First-principles data

According to LAK on r2SCAN geometries, InGaZnO4 (space group R3m) with 6.25% Ti substitution on the Zn sublattice (7.7×10²⁰ cm⁻³) (Ga/Zn layer-ordered crystal, periodic neutral dopants, pristine r2SCAN cell, no SOC) (remark: not checked against measurements) has a mean energy of the fourth-lowest Ti d level in the conduction band (above the valence band edge) of 5.45 eV, a bottom of the fourth-lowest Ti d level in the conduction band (above the valence band edge) of 5.24 eV, a top of the fourth-lowest Ti d level in the conduction band (above the valence band edge) of 5.76 eV, a filling of the fourth-lowest Ti d level in the conduction band of 0.0 % and a share on Ti of the fourth-lowest Ti d level in the conduction band of 35 %.